crystal & symmetry & system & theory & result & expt. \\
\hline
CrSSb & P2$_{1}$3 & - & DFT-r2SCAN & rate of change of the band gap with pressure 31.7 meV/GPa; computed bandgap volume deformation potential α$_{V}$ -2.59 eV; computed dE_g^dir/d ln V -1.54 eV; logarithmic volume derivative of the magnetic moment 0.57; bulk modulus 81.5 GPa & - \\
PbTi(PO4)2 & C2/c & - & DFT-r2SCAN & elastic stiffness constant C$_{11}$ 87.4 GPa; elastic stiffness constant C$_{12}$ 47.2 GPa; elastic stiffness constant C$_{13}$ 23.7 GPa; elastic stiffness constant C$_{22}$ 181 GPa; elastic stiffness constant C$_{23}$ 50.9 GPa; elastic stiffness constant C$_{33}$ 98.3 GPa & - \\
Cl$_{4}$INNd$_{2}$Sm$_{2}$ & C2/m & - & r²SCAN+rVV10 & density of states at the Fermi energy including spin-orbit interaction 0.06 per eV per atom & - \\
Y(SH)3 & P63/m & - & r²SCAN shifted to the HSE06 gap & refractive index in the long-wavelength limit 2.16; high-frequency dielectric constant 4.65; 589 nm refractive index 2.23; zero-frequency electronic birefringence Δn(0) 0.002; birefringence (λ = 589 nm) 0.005; V-number 21 & - \\
HfSnY & P4/nmm & Mössbauer signal from 119Sn nuclei & DFT-r2SCAN & tin isomer shift referenced to SnO$_{2}$ or CaSnO$_{3}$ 1.66 mm/s; ΔE$_{Q}$(Sn) -0.05 mm/s; V$_{zz}$(Sn) 0.58 ×10²¹ V/m²; Sn-site field-gradient asymmetry parameter 0.00 & - \\
Bi2CuRuO6 & P21/c & - & DFT-HSE06 & computed minimum direct band gap 1.66 eV & - \\
Ba8SrAu4 & C2/m & - & DFT-r2SCAN & heat of formation -0.5 eV per atom & - \\
graftonite-type Mn3(PO4)2 & P21/c & - & r²SCAN+U & heat of formation -2.4 eV per atom & Mn3(PO4)2 (phase not stated): formation enthalpy = -3116.7 kJ/mol, or -2.4848 eV/atom (298 K) \\